Computed values

Compound; Case; Method; Remark; Result
reaction Al(CH3CH(CH2)CH3)(EtCp)* → Al(CH3CH(CH2)CH3)* + (EtCp)* on Al-terminated Ni2Al3(10-11); -; r²SCAN+rVV10//rev-vdW-DF2; "the same calculation in rev-vdW-DF2 missed its lab check; an adsorbate's ring lies on the surface, and has nearly left its metal; no saddle, as the path falls straight to the products"; energy barrier of the proposed pathway from the adsorbed reactant 0.13 eV
reaction Al(CH3)2Cl* → Al(CH3)Cl* + CH3* on Al-terminated γ-TiAl(110) precovered with 3.7 CH3CH(CH3)O per nm²; supercell area of 1.37 nm²; r²SCAN+rVV10//rev-vdW-DF2; "the same calculation in rev-vdW-DF2 missed its lab check on clean surfaces' barriers; an adsorbed state may be short-lived; the layer rearranges into a higher form than its reference, and a lower one may exist; the search may have missed a lower arrangement of the layer; no saddle, as the path falls straight to the products; the slab's lower magnetic state isn't used"; energy barrier of the proposed pathway from the adsorbed reactant 0.03 eV
SiH₂Cl₂* → SiHCl₂* + H* on Br-precovered, Si-terminated TaSi₂(101̄2) (7.9 Br/nm²); supercell area of 1.53 nm²; RPBE//rev-vdW-DF2; "the surface itself rearranges; an adsorbed state may be short-lived; it may split as it lands; the layer has a lower arrangement that the search missed; the layer rearranges into a higher form than its reference, and a lower one may exist; may include a further rebuilding of the surface; the barrier may be far too high, as the top wasn't joined to the reactant; no saddle, as the path falls straight to the products; the reactant is unbound in this method, so this means little"; energy barrier of the proposed pathway from the adsorbed reactant 2.69 eV
SiHBr* dissociation to SiH* + Br* at the (321) surface of molybdenum; -; r²SCAN+rVV10//rev-vdW-DF2; "the same calculation in rev-vdW-DF2 missed its lab check; no saddle, as the path falls straight to the products"; energy barrier of the proposed pathway from the adsorbed reactant 0.14 eV
reaction Al(CH3CH(CH2)CH3)2Cl* → Al(CH3CH(CH2)CH3)Cl* + CH3CH(CH2)CH3* on Al-terminated D023-ZrAl3(110); -; RPBE//rev-vdW-DF2; "no saddle, as the path falls straight to the products; the top lies below the separated reactants or products"; "energy barrier of the proposed pathway from the adsorbed reactant -0.06 eV; highest energy on the proposed pathway, relative to the vapor-phase reactant -0.22 eV"
BHF₂* dissociation to BF₂* + H* at the (111) surface of platinum; -; RPBE//rev-vdW-DF2; no saddle was found on the path; "energy barrier of the proposed pathway from the adsorbed reactant 0.02 eV; highest energy on the proposed pathway, relative to the vapor-phase reactant 0.08 eV"
*Al(CH₃)₂Cl → *Al(CH₃)Cl + *CH₃ on RhAl(110) (Al/Rh-terminated, Rh precoverage 15.8 nm⁻²); supercell area of 1.01 nm²; rev-vdW-DF2; "this method missed its lab check on clean surfaces' barriers; an adsorbed state may be short-lived; it may split as it lands; no saddle, as the path falls straight to the products; the top lies below the separated reactants or products"; energy barrier of the proposed pathway from the adsorbed reactant -0.07 eV
reaction Ir(C2H4)2(Cp)* → Ir(C2H4)(Cp)* + C2H4* on Ir(111) precovered with 1.2 (Cp) per nm²; supercell area of 1.61 nm²; RPBE//rev-vdW-DF2; "no saddle was found on the path; the reactant is unbound in this method, so this means little"; energy barrier of the proposed pathway from the adsorbed reactant 1.72 eV
the reaction AlH3(N(CH3)3)* → AlH3* + N(CH3)3* on Al-terminated Al3Ti(110) precovered with 3.6 CH3CH(CH3)O per nm²; 1.4 nm² cell; RPBE//rev-vdW-DF2; "the layer rearranges into a higher form than its reference, and a lower one may exist; the barrier may be far too high, as the top wasn't joined to the reactant; no saddle, as the path falls straight to the products; the reactant is unbound in this method, so this means little"; energy barrier of the proposed pathway from the adsorbed reactant 0.14 eV
N elimination from adsorbed CH₃C(CH₂)(CH₃)N to adsorbed CH₃C(CH₂)CH₃ on Si-terminated Mo₃Si(110) already carrying 14.8 N/nm²; supercell area of 1.35 nm²; r²SCAN+rVV10//rev-vdW-DF2; "the same calculation in rev-vdW-DF2 missed its lab check on clean surfaces' barriers; the surface itself rearranges; the layer rearranges into a lower form than its reference; the layer has a lower arrangement that the search missed; counts from the reactant's rearranged layer; the top may be too high, as its layer is in a higher form than the reactant's; may include a further rebuilding of the surface; no saddle, and the path may rise further"; "energy barrier of the proposed pathway from the adsorbed reactant 1.79 eV; highest energy on the proposed pathway, referenced to products adsorbed on separate slabs 0.14 eV"
surface reaction Ni(CO)₄(a) → Ni(CO)₃(a) + CO(a) on Si-terminated NiSi₂(111) with Cl preadsorbed at 7.8 atoms nm⁻²; supercell area of 1.15 nm²; r²SCAN+rVV10//rev-vdW-DF2; "the same calculation in rev-vdW-DF2 missed its lab check on clean surfaces' barriers; no saddle was found on the path"; "energy barrier of the proposed pathway from the adsorbed reactant 1.48 eV; highest energy on the proposed pathway, relative to the vapor-phase reactant 1.13 eV; gas-referenced peak energy of the proposed pathway relative to that on the bare surface 1.14 eV"
reaction Al(C2H5)2(Cp)* → Al(C2H5)2* + (Cp)* on Al-terminated NiAl(100); -; optB88-vdW//rev-vdW-DF2; "the same calculation in rev-vdW-DF2 missed its lab check; an adsorbate's ring lies on the surface, and has nearly left its metal; no saddle was found on the path"; energy barrier of the proposed pathway from the adsorbed reactant 0.22 eV
reaction Al(Me-amd)Cl2* → Al(Me-amd)Cl* + Cl* on Al/Cu-terminated θ-CuAl2(101); Me-amd: N,N'-dimethylacetamidinate; optB88-vdW//rev-vdW-DF2; "the same calculation in rev-vdW-DF2 missed its lab check; an earlier saddle may be higher; no saddle was found on the path; the top lies below the separated reactants or products"; "energy barrier of the proposed pathway from the adsorbed reactant 0.09 eV; highest energy on the proposed pathway, relative to the vapor-phase reactant -1.52 eV"
EtCp ligand loss, Al(CH₃CH(CH₂)CH₃)2(EtCp)* → Al(CH₃CH(CH₂)CH₃)2* + EtCp*, on the Al/Ir-terminated IrAl(110) surface; -; RPBE//rev-vdW-DF2; "an adsorbate's ring lies on the surface, and has nearly left its metal; no saddle was found on the path"; energy barrier of the proposed pathway from the adsorbed reactant 0.10 eV
the reaction SiI3* → SiI2* + I* on Si/Ti-terminated Ti5Si3(0001); -; RPBE//rev-vdW-DF2; "the program warned about an electronic state; the barrier may be far too high, as the path may not begin at the reactant's lowest pose; no saddle, as the path falls straight to the products; further bonds break past the saddle"; energy barrier of the proposed pathway from the adsorbed reactant 0.36 eV
the reaction NiCp(NO)* → Ni(Cp)* + NO* on Ni-terminated δ-Ni2Si(100) (axes b < a < c) precovered with 4.8 I per nm²; 1.05 nm² cell; rev-vdW-DF2; "this method missed its lab check on clean surfaces' barriers; no saddle was found on the path"; "energy barrier of the proposed pathway from the adsorbed reactant 0.28 eV; highest energy on the proposed pathway, relative to the vapor-phase reactant -1.15 eV"
reaction Ru(C6H6)(chd)* → Ru(C6H6)* + chd* on Ru(10-15) precovered with 5.9 O per nm²; 1.69 nm² cell, chd: 1,3-cyclohexadiene; r²SCAN+rVV10//rev-vdW-DF2; "the same calculation in rev-vdW-DF2 missed its lab check on clean surfaces' barriers; the layer rearranges into a higher form than its reference, and a lower one may exist; an adsorbate's ring lies on the surface, and has nearly left its metal; the barrier may be far too high, as the path may not begin at the reactant's lowest pose; the search may have missed a lower arrangement of the layer; no saddle was found on the path"; energy barrier of the proposed pathway from the adsorbed reactant 0.90 eV